Simulation summary

Electrons as charge carriers in AsSe2 (C2) was studied in r2SCAN with spin–orbit coupling (remark: The undoped crystal's own electrons and holes change the coefficient by 10 μV/K or more up to 10¹⁸ per cm³ at 900 K, and the second set's often at heavier doping and lower temperature too. Those values hang on the gap, and on giving electrons and holes the same relaxation time. r2SCAN usually makes a gap too narrow. HSE06 gives these bands a gap of 1.72 eV), where its Seebeck coefficient at 900 K and a carrier concentration of 1e+18 cm⁻³ equals -691 uV/K, its Seebeck coefficient at 900 K and a carrier concentration of 1e+19 cm⁻³ equals -513 uV/K, its Seebeck coefficient at 900 K and a carrier concentration of 1e+20 cm⁻³ equals -317 uV/K and its Seebeck coefficient at 900 K and a carrier concentration of 1e+21 cm⁻³ equals -133 uV/K. Within r2SCAN with spin–orbit coupling, electrons as charge carriers in AgGaTeSe (Cc) (remark: The undoped crystal's own electrons and holes change the coefficient by 10 μV/K or more up to 10¹⁸ per cm³ at 900 K, and the second set's often at heavier doping and lower temperature too. Those values hang on the gap, and on giving electrons and holes the same relaxation time. r2SCAN usually makes a gap too narrow. HSE06 gives these bands a gap of 1.20 eV) is found to have a Seebeck coefficient at 900 K and a carrier concentration of 1e+18 cm⁻³ of -336 uV/K, a Seebeck coefficient at 900 K and a carrier concentration of 1e+19 cm⁻³ of -170 uV/K and a Seebeck coefficient at 900 K and a carrier concentration of 1e+20 cm⁻³ of -71 uV/K. Within HSE06 with spin–orbit coupling, electrons as charge carriers in NaBaIrH6 (F-43m) is found to have a Seebeck coefficient at 900 K and a carrier concentration of 1e+18 cm⁻³ of -683 uV/K, a Seebeck coefficient at 900 K and a carrier concentration of 1e+19 cm⁻³ of -485 uV/K, a Seebeck coefficient at 900 K and a carrier concentration of 1e+20 cm⁻³ of -289 uV/K and a Seebeck coefficient at 900 K and a carrier concentration of 1e+21 cm⁻³ of -117 uV/K. Within r2SCAN with spin–orbit coupling, hole carriers in TlH5P2O8 (C2/c) (remark: The holes are so heavy that they may hop rather than move in bands, which the calculation assumes) is found to have a Seebeck coefficient at 900 K and a carrier concentration of 1e+18 cm⁻³ of 825 uV/K, a Seebeck coefficient at 900 K and a carrier concentration of 1e+19 cm⁻³ of 627 uV/K, a Seebeck coefficient at 900 K and a carrier concentration of 1e+20 cm⁻³ of 429 uV/K and a Seebeck coefficient at 900 K and a carrier concentration of 1e+21 cm⁻³ of 231 uV/K.